Computed values

* WCaO4 (space group I41/a), uniaxial strain ε = -1.5% along [001]: r2SCAN theoretical smallest direct gap 4.594 eV